| Formula | Space group | Case | Theory | Result |
|---|---|---|---|---|
| Cr3Si-type V3Ni | - | point defect Bi_Ni, 1 in 8 | AM05 | density of states within about 0.4 eV of the Fermi energy 1.317 states/eV per atom |
| MgHfPd2 | P63/mmc | - | LAK | density of states within about 0.4 eV of the Fermi energy 0.549 states/eV per atom |
| ScTa5Nb10C8 | P3m1 | middle pair | DFT (PBEsol) | density of states within about 0.4 eV of the Fermi energy 0.526 states/eV per atom |
| CaPd4In2Sn | R-3m | - | DFT (PBEsol) | density of states within about 0.4 eV of the Fermi energy 0.346 states/eV per atom; G_VRH 30.47 GPa; Hill Young's modulus EH 83.65 GPa; elastic tensor component C11 167.1 GPa; elastic tensor component C12 88.53 GPa; elastic tensor component C13 80.10 GPa |
| ScTiPd2 | P4/mmm | - | DFT-LDA | density of states within about 0.4 eV of the Fermi energy 1.171 states/eV per atom |
| ScZr12Zn3 | P4/mmm | point defect W_Zr (site 3 of 5), 1 in 24 | HSE06 hybrid DFT | density of states within about 0.4 eV of the Fermi energy 0.836 states/eV per atom |
| CoAl3 | Cmcm | neutral point defect V_Co, 24-atom cell | DFT (PBEsol) | density of states within about 0.4 eV of the Fermi energy 0.342 states/eV per atom |
| TaVFe | Imma | - | r2SCAN meta-GGA | density of states within about 0.4 eV of the Fermi energy 1.055 states/eV per atom; G_VRH 87.57 GPa; Hill Young's modulus EH 234.8 GPa; Poisson's ratio (Voigt–Reuss–Hill average) 0.341; longitudinal sound speed in the polycrystalline material 5.568 km/s; isotropic aggregate VS 2.737 km/s |
| Ca2Pd4Ge3Si | P-4m2 | - | DFT (PBEsol) | density of states within about 0.4 eV of the Fermi energy 0.459 states/eV per atom |
| VRh7 | Fm-3m | neutral point defect Vac_Rh (next to 10 Rh and 2 V), 32-atom cell | SCAN+rVV10 | density of states within about 0.4 eV of the Fermi energy 1.061 states/eV per atom |
| SrCaPd4Sn2 | P-6m2 | - | vdW-DF2 | density of states within about 0.4 eV of the Fermi energy 0.507 states/eV per atom |
| Ta8Ag | I4/mmm | - | r2SCAN+SOC | density of states within about 0.4 eV of the Fermi energy 0.891 states/eV per atom |